Simulation summary

According to DFT (r2SCAN), the (001) facet of NiCoAs$_2$S$_2$ (space group P2$_1$) has a r²SCAN adsorption energy E$_{ads}$ of molecularly adsorbed NH$_3$ of -0.99 eV.
According to DFT (r2SCAN), the (201) facet of V$_2$FeB$_2$ (space group P4/mbm) has a r²SCAN adsorption energy E$_{ads}$ of molecularly adsorbed NH$_3$ of -1.17 eV.
At the DFT (r2SCAN) level, the (011) facet of Li$_4$Pr$_3$Sn$_4$ (space group Immm) shows a r²SCAN adsorption energy E$_{ads}$ of molecularly adsorbed NH$_3$ of -0.93 eV.
At the DFT (r2SCAN) level, the (001) facet of Li$_4$MgHg (space group P2$_1$/m) shows a r²SCAN adsorption energy E$_{ads}$ of molecularly adsorbed NH$_3$ of -0.83 eV.
At the DFT (r2SCAN) level, the (100) surface of Hf3ZrC4 (space group Pm-3m) shows a r²SCAN adsorption energy E$_{ads}$ of molecularly adsorbed NH$_3$ of -0.87 eV.
At the DFT (r2SCAN) level, the (110) facet of Ni$_2$HfGa (space group Fm$\bar{3}$m) shows a r²SCAN adsorption energy E$_{ads}$ of molecularly adsorbed NH$_3$ of -1.37 eV.
According to DFT (r2SCAN), the (10$\bar{1}$2) facet of ThHg$_2$ (space group P6$_3$/mmc) has a r²SCAN adsorption energy E$_{ads}$ of molecularly adsorbed NH$_3$ of -1.17 eV.